{"formula": "BaSrBi₄O₁₂", "sg": "C2/m", "xc": "DFT (PBEsol)", "calculated energy band gap [eV]": 1.33}